4H-SiC, Ni replacing C, on the 2a site with 4 Si neighbours at a mean 1.89 Å; DFT-r2SCAN; number of unpaired electrons in the +2 charge state 0.0; number of unpaired electrons in the +1 charge state 1; local magnetic moment on the Ni atom in charge state +1, within its PAW sphere 0.16 Bohr magnetons